DFT results

The (100) face of IrTi$_4$Zr [No. 12] (thickness t = 12.1 Å) was studied in HSE03, where its theoretical bandgap energy equals 0.00 eV.

CoF$_8$MgZn$_2$ [No. 2] was studied in r2SCAN meta-GGA, where its theoretical bandgap energy equals 1.95 eV.

The (101) face of Hf$_2$Si$_2$Ti [No. 127] (thickness t = 11.3 Å) was studied in r2SCAN meta-GGA, where its theoretical bandgap energy equals 0.00 eV.

The (110) surface of CdPo [F-43m] (9.5 Å film) was studied in HSE06 hybrid DFT, where its theoretical bandgap energy equals 1.36 eV.

Within HSE06 hybrid DFT, the (001) face of Bi$_2$O$_6$S [No. 15] (thickness t = 7.8 Å) is found to have a theoretical bandgap energy of 4.77 eV.

Co$_2$Fe$_2$Mn$_3$ [No. 166] was studied in HISS, where its theoretical bandgap energy equals 0.00 eV.

The (100) face of Au$_2$CaIn$_2$ [No. 139] (thickness t = 8.6 Å) was studied in DFT (PBEsol), where its theoretical bandgap energy equals 0.00 eV.

Within HSE06 hybrid DFT, O$_6$ScTaZr [No. 102] is found to have a theoretical bandgap energy of 4.96 eV.